Simulation summary

compound; space group; system; functional; remark; E_vac − EF [eV]
Ag2Cu7; C2/m; (100) facet, 5.2 Å film; HSE06; doubtful; 4.12
LaRhGa; P-62m; (10-10) facet, 18.4 Å film; r²SCAN; -; 2.53
Ce2In; -; (11-20) film, about 8 Å thick; PBEsol; -; 3.31
YFe4Sn6; -; (001) film, about 9 Å thick (on the ordered crystal's own axes), with Ge for the outermost Sn; r²SCAN; doubtful; 4.83
SrAu2Ga2Sn; P-3m1; (11-20) facet, 9.0 Å film; HSE06; -; 3.76
Mg2ZrTi; -; (110) film, about 8 Å thick, with Ag for the outermost Mg; LDA; doubtful; 3.93
CoAgCu4; P4mm; (110) facet, 7.3 Å film; WC; -; 4.29
Ti2W; I4/mmm; (110) facet, 11.3 Å film; HSE06; -; 4.68